Simulation summary

compound, symmetry, system, method, ionization potential (IP) [eV]
LuMo(PO₄)₃(0001), R3̄, -, DFT (r2SCAN), 8.04
Ca₂TeSe(100), Fd3̄m, -, r2SCAN+rVV10, 4.82
lanthanum orthoniobate(111), Pbcn, -, r2SCAN+rVV10, 6.97
ZnTeO₄(100), P4/m, -, DFT (r2SCAN), 7.65
Ba3HgMn2(SO4)6, P312, (2-1-12) surface, r2SCAN+U, 6.78
NiAl₆TiO₁₂(011̄2), R3̄, -, DFT (r2SCAN), 7.11
rutile germanium(IV) oxide(100), P4₂/mnm, -, DFT (r2SCAN), 8.71
WONH(112̄0), P3m1, -, r2SCAN+rVV10, 4.30